Simulation summary

Formula; Space group; Case; Method; Result
Sn2SeTe; Amm2; biaxially strained by -3% in the (001) plane; rev-vdW-DF2; "longest distance from Te to its first shell of neighbours 3.031 Å; strain normal to the (001) plane 0.579 %"
Ge2Bi2Te5; Cm; -1% uniaxial deformation along [010]; DFT (PBEsol); "longest distance from Te to its first shell of neighbours 3.271 Å; mean transverse strain 0.075 %"
Cd3HgSe2Te2; Pmm2; -; DFT-LDA; longest distance from Te to its first shell of neighbours 2.771 Å
Zn6STe5; Cm; -1% biaxial strain in the (010) plane; DFT (PBE); "longest distance from Te to its first shell of neighbours 2.682 Å; strain normal to the (010) plane 0.799 %"